DFT results

HfMoN in P4/nmm by r²SCAN → ΔEf -1.30 eV atom⁻¹
In₃AlP₄ in I-42m by HSE06 → ΔEf -0.43 eV atom⁻¹
Mn₆Fe₇ in C2/m by r²SCAN → ΔEf 0.10 eV atom⁻¹
zinc-blende CuCl in F-43m by HSE06 → ΔEf -0.65 eV atom⁻¹ [experiment: formation enthalpy -137 kJ/mol (298 K)]